First-principles data

Al₄Mo₂Sc (101) (I4/mmm), t_film = 12.3 Å by SG4 => electronic DOS in a window of about ±0.2 eV centered on the Fermi energy 0.498 states/eV per atom
Ir₃B₂ (010) (Fdd2), t_film = 12.0 Å by HSE06 => electronic DOS in a window of about ±0.2 eV centered on the Fermi energy 0.347 states/eV per atom
Sn₄Au₂Pd (C2/m) by PBEsol => electronic DOS in a window of about ±0.2 eV centered on the Fermi energy 0.338 states/eV per atom
Sc4ZnC2Bi (P-6m2), (11-20) surface, 5.0 Å film by r2SCAN => electronic DOS in a window of about ±0.2 eV centered on the Fermi energy 0.564 states/eV per atom
Ir₃Nb₂Mg (110) (P4/mmm), t_film = 8.3 Å by LDA (remark: doubtful) => electronic DOS in a window of about ±0.2 eV centered on the Fermi energy 0.699 states/eV per atom
PdRu₄Si₅ (110) (P4/mmm), t_film = 8.3 Å by HISS => electronic DOS in a window of about ±0.2 eV centered on the Fermi energy 0.289 states/eV per atom
RuPt5 (P4/mmm) by r²SCAN+SOC => electronic DOS in a window of about ±0.2 eV centered on the Fermi energy 1.278 states/eV per atom
Pt₃V (001) (P2₁/m), t_film = 8.9 Å by HSE06 => electronic DOS in a window of about ±0.2 eV centered on the Fermi energy 0.591 states/eV per atom, spin polarization around the Fermi energy 7.72 %, largest local magnetic moment (spin contribution) 2.014 μB